PET-MAD-S 1.6 (machine-learned potential) predicts that monoclinic YSc2Hf3N6 (space group C2/m, #12) has a heat of formation of -2.1 eV atom⁻¹.
LDA gives orthorhombic Sb4S3Se3 (space group Pmc21, #26) a harmonic average of the effective mass of holes over crystal directions of 0.743 mₑ.